First-principles data

compound	space group	system	method	remark	solution energy without ZPE correction [eV]	E_sol incl. r2SCAN ZPE [eV]
Ag	Fm-3m	O trapped at a vacancy, O next to 4 Ag, including the vacancy's formation, O taken from H2O with release of H2	PBEsol on rescaled r2SCAN geometries	not checked against measurements	3.20	2.94